Simulation summary

Within LDA, ZrPtSi in P4/nmm is found to have a density of states within about 0.4 eV of the Fermi level of 0.667 states/eV per atom. Within GFN1-xTB (tight binding), Ti3NbO8 in P2/m ((100) in-plane biaxial strain of -3%) is found to have a density of states within about 0.4 eV of the Fermi level of 0.326 states/eV per atom, an energy relative to the unstrained cell of 12.62 meV/atom and a mean in-plane stress, positive in tension of -7.478 GPa.